Simulation summary

Formula	System	Method	Shortest bond from adsorbate O to surface Ta [Å]	Largest change in C-O bond length on adsorption [Å]	Largest change in O-H bond length on adsorption [Å]	Largest change in C-H bond length on adsorption [Å]
MeOH adsorbed on bare TaC(100)	coverage 0.78 per nm², intact	r2SCAN+rVV10	2.31	0.019	0.008	-0.004